single Co atom adsorbed on the Cu(110) surface at a biaxial tensile strain of 1.5%
functional: RPBE
remark: the same calculation in r2SCAN+rVV10 missed its lab check on metal adatoms; the adatom is metastable, as it's lower once it enters or rearranges the surface
adsorption energy referenced to the isolated gas-phase atom (negative if bound): -2.993 eV